## LuB3C3 (P63/mcm)
r²SCAN results
modulus of rigidity (G): 98 GPa
modulus of elasticity: 247 GPa